Computed values

Compound  System  Functional  Remark  Free energy of intermediate 2 (an adduct) with respect to the isolated reactants at 25 °C [kJ mol⁻¹]  G(product complex) − G(separated reactants) at 25 °C [kJ mol⁻¹]
aqueous-phase Si–O bond-breaking reaction between HF and SiH3-OH  microsolvated by 3 extra waters, 1 mol/L etchant, associative route  ωB97M-V/SMD//B3LYP-D4  this method missed its lab check  5.0  11.0